Simulation summary

monoclinic As2Bi2Rh3 (space group P21/c, No. 14) | r²SCAN | (ρλ)_max (worst transport axis): 28.8 ×10⁻¹⁶ Ω m²
Ba4ErRu3O12 (space group Cm) | r²SCAN | electron m* (∥ b): 2.9 m₀ | [101]-direction electron mass: 20 m₀